hybrid DFT (HSE06) gives a Sr substitutional on Si in melt-quenched amorphous silicon-nitrogen (42.9 at.% Si and 57.1 at.% N) (remark: this method missed its lab check in oxides; a learned potential made the glass) a spread (1σ) across sites of the vertical defect level above Ev for charge -1 to -2 of 0.49 eV.
hybrid DFT (HSE06) gives a Br substitutional on O in melt-quenched amorphous Al–O (40 at.% Al and 60 at.% O) (remark: this method missed its lab check; a learned potential made the glass; only 2 of 6 sites gave a value) a spread (1σ) across sites of the vertical defect level above Ev for charge 0 to +1 of 0.98 eV.